Simulation summary

NbMoO2 (Cmc21, no. 36); r2SCAN meta-GGA (remark: the magnetic order is undecided); largest atomic moment: 0.48 μB; magnetisation: 0.16 T; size of the spin polarisation at Fermi level: 34 %; lead of parallel spins over the best other order: 1 meV per magnetic atom
FeSc2Te4 (P2/m); r2SCAN+rVV10; largest atomic moment: 3.37 μB; magnetisation: 0.00 T; size of the spin polarisation at Fermi level: 0.00 %; lead of parallel spins over the best other order: -34.3 meV per magnetic atom
Cu2FeF6 (P-1); r2SCAN+U; largest atomic moment: 3.47 μB; lead of parallel spins over the best other order: -14 meV per magnetic atom
Fe3CoB3 (Pnma, no. 62); r2SCAN meta-GGA; largest atomic moment: 2.53 μB; magnetisation: 1.50 T; size of the spin polarisation at Fermi level: 36 %; lead of parallel spins over the best other order: 23 meV per magnetic atom
ZrV2O5 (Cmc21, no. 36); r2SCAN+U; largest atomic moment: 1.52 μB; magnetisation: 0.00 T; lead of parallel spins over the best other order: -4 meV per magnetic atom
Ag2ScCl7 (P-1, no. 2); r2SCAN+rVV10; largest atomic moment: 0.37 μB; magnetisation: 0.00 T; lead of parallel spins over the best other order: -14 meV per magnetic atom
Fe3O4 (P21/m, no. 11); r2SCAN+U; largest atomic moment: 3.91 μB; magnetisation: 0.00 T; lead of parallel spins over the best other order: -160 meV per magnetic atom; vs measured: Fe3O4 (Fd-3m): ordered moment 4 μB (powder, for Fe, 298 K, A (tetrahedral) site, room temperature uncertain), saturation magnetisation 0.603 T (bulk value)
Cu2Ga2O5 (P-1); r2SCAN meta-GGA; largest atomic moment: 0.59 μB; magnetisation: 0.00 T; lead of parallel spins over the best other order: -58 meV per magnetic atom
Nd2EuVSe6 (P21212); r2SCAN meta-GGA (remark: 4f moments left out; the magnetic order is undecided); largest atomic moment: 6.63 μB; magnetisation: 0.37 T; size of the spin polarisation at Fermi level: 99 %; lead of parallel spins over the best other order: 2 meV per magnetic atom
Co3In (P63/mmc); r2SCAN meta-GGA; largest atomic moment: 2.11 μB; magnetisation: 1.09 T; size of the spin polarisation at Fermi level: 27 %; lead of parallel spins over the best other order: 41 meV per magnetic atom
Ba2Fe6O11 (P321, no. 150); r2SCAN+U; largest atomic moment: 3.65 μB; magnetisation: 0.00 T; lead of parallel spins over the best other order: -274 meV per magnetic atom
InAl2TiO6 (P-31m, no. 162); r2SCAN+U; largest atomic moment: 0.24 μB; magnetisation: 0.00 T; lead of parallel spins over the best other order: -48 meV per magnetic atom